Calculated properties

| Compound | Symmetry | System | Method | Remark | Result |
|---|---|---|---|---|---|
| clean NiAl(110) surface | - | ordered monolayer of the thiol C18H38S (R-SH → RS* + ½ H2, R = octadecyl) | optB88-vdW on rev-vdW-DF2 geometries | not checked against measurements; a small difference, which magnifies errors | reaction energy per added molecule (on going from 3.46 to 4.33 per nm², negative if favourable) -3.0 eV |
| Mg/Hf co-substituted Al₀.₇₅Sc₀.₂₅N in the layered hexagonal phase, kept flat, with cation-site fractions of 2.08% and 2.08%, respectively | - | stress-free, one quasi-random Al34Sc12HfMgN48 cell | r2SCAN+rVV10 | not checked against measurements | energy relative to the wurtzite phase 102.0 meV per formula unit |
| baddeleyite (ZrO₂) | - | Cl_O-Fᵢ pair, charge -1, spin 1/2, on the O site with 3 Zr at a mean 2.09 Å, about C1 symmetry, nucleus: Cl with 4 Zr at 2.48 to 2.85 Å, 5 O at 2.54 to 2.82 Å and 1 F at 2.55 Å, part of the defect, 2.48 Å from the atom with the most spin | HSE06 | the isotropic part lacks core polarization; in a test radical the isotropic part was over 25% off the all-electron value | principal ³⁵Cl hyperfine value (smallest in size) -3.52 MHz; principal ³⁵Cl hyperfine value (middle in size) -3.78 MHz; principal ³⁵Cl hyperfine value (largest in size) -5.26 MHz |
| diamond-cubic Ge | Fd-3m | B on Ge's site next to interstitial F, at the measured lattice, charge 0, Cs symmetry, local vibrational mode: the 3rd highest of 4 | r2SCAN | - | harmonic wavenumber 573 cm-1; harmonic wavenumber (64-site cell, one k-point) 555 cm-1; harmonic wavenumber (¹⁰B in place of ¹¹B at the defect's B) 598 cm-1 |
| zircon-type ZrSiO₄ | - | Y_Zr-V_O pair, charge -1, atom: O with 1 Si at 1.61 Å, 1 Zr at 2.20 Å and 1 Y at 2.24 Å, 2.2 Å from the defect | PBEsol ΔSCF on r2SCAN geometries | such values missed their lab check | core-level O 1s binding-energy shift (relative to the perfect crystal) -0.56 eV |
| gaseous GeF(OH)3 | - | name: fluorotrihydroxygermane | binary-encounter-Bethe (BEB) theory on G0W0 levels//ωB97X-D3(BJ) | not checked against measurements | total electron-impact ionization cross section at 15 eV 0.409 Å²; total electron-impact ionization cross section at 20 eV 2.08 Å²; total electron-impact ionization cross section at 30 eV 5.09 Å²; total electron-impact ionization cross section at 50 eV 8.15 Å²; total electron-impact ionization cross section at 70 eV 9.25 Å²; total electron-impact ionization cross section at 100 eV 9.57 Å² |
| H₃PO₄-assisted aqueous-phase reaction GeH(GeH₃)(OH)-GeH₃ + H2O (Ge–Ge cleavage, Ge cluster model) | - | 3 further explicit waters, etchant at 1 mol/L, direct path with no adduct | PBE0-D3(BJ)/SMD//B3LYP-D4 | this method missed its lab check; ωB97M-V's barriers for Ge and SiGe are far above those from measured etch rates | Gibbs energy barrier at 25 °C (largest rise from the reactants or any minimum reached first) 145.8 kJ/mol; log10 of the Eyring rate per bond in s⁻¹ (25 °C, 1 mol/L of etchant) -12.8 |
| baddeleyite-type HfO₂ | - | Sc_Hf-V_O pair, charge +2, spin 1/2, on the O site with 3 Hf at a mean 2.08 Å, about C1 symmetry, nucleus: Hf with 7 O at 2.04 to 2.31 Å, 2.31 Å from the atom with the most spin | HSE06 | the isotropic part lacks core polarization | isotropic ¹⁷⁷Hf hyperfine coupling a -15.4 MHz; axial ¹⁷⁷Hf hyperfine coupling b (A∥ = a + 2b) -0.47 MHz |
| tellurantimony (Sb₂Te₃) | - | Be_Sb center | r2SCAN+rVV10 with HSE06 band edges | this method missed its lab check | highest stable charge 0.00 e; lowest stable charge -1 e |
| clean (111)-oriented copper surface | - | one impact of a neutral 25 eV Kr atom, incident along the normal, aimed at a point 0.1 Å from the highest Cu atom, on a line that passes 0.10 Å from Cu at the top and 1.36 Å from Cu 2.1 Å below the top, slab at 0 K, depths below the host's highest atom, negative above it | r2SCAN molecular dynamics | one trajectory, not a mean | kinetic energy of the projectile (at 78 fs) 0.13 eV; kinetic energy of the projectile (at 121.3 fs) 0.45 eV; kinetic energy of the projectile (at 206.9 fs) 0.73 eV; kinetic energy of the projectile (at 331.8 fs) 0.75 eV; kinetic energy of the projectile (at 459 fs) 0.64 eV; kinetic energy of the projectile (at 542.7 fs) 0.57 eV |
| Os₂Al₃ | No. 139 | freestanding [100]-oriented nanowire, 0.47 nm in diameter,, 4 atoms per repeat, as Al2Os2 | r2SCAN | this method missed its lab check on elements' work functions; the relaxation wasn't fully converged; magnetic here, unlike the bulk, perhaps spuriously | work function 3.85 eV |
| reaction 7 Al(CH3CH(CH2)CH3)3(g) + 2 Ni(CH2CHCH2)2(g) → Ni2Al3(s) + 4 Al(CH3CH(CH2)CH3)2(CH2CHCH2)(g) + 13 CH3C(CH2)CH3(g) + 13/2 H2(g) | - | - | rev-vdW-DF2 | this method missed its lab check, putting depositions too far uphill | electronic reaction energy 4.35 eV; reaction free energy with each gas at 1 bar (200 °C) -7.59 eV; reaction free energy with each gas at 1 bar (300 °C) -9.71 eV; reaction free energy with each gas at 1 bar (400 °C) -11.85 eV |
| InAlP2 | P-4m2 | interstitial Cl | r2SCAN with HSE06 band edges | a lower state may be missing; a charge may not be stable | zero phonon line (hole capture at charge -1) 1.44 eV; relaxation energy (hole capture at charge -1) 1.05 eV |
| CCHCHCHCCHCHC* → CHCHCCHCHCHC* + C* on Pt(111) | - | - | r2SCAN+rVV10//rev-vdW-DF2 | not checked against measurements | reaction energy (each species adsorbed separately) -0.45 eV |
| GaN(10-10) with one OH on each top Ga and one H on each top N, after adsorption of 4.1 HCl per nm² | - | 0.99 nm² cell | r2SCAN+rVV10 | a rebuilt layer, which a real surface needn't reach | highest occupied level of the slab's upper half (relative to vacuum) -7.86 eV; lowest unoccupied level of the slab's upper half (relative to vacuum) -4.88 eV |
| the gas-phase protolysis InCp + N2H4 → In(NH2NH) + CpH | - | - | PBE0-D3(BJ)//ωB97X-D3(BJ) | - | reaction enthalpy at 298 K 114.0 kJ/mol |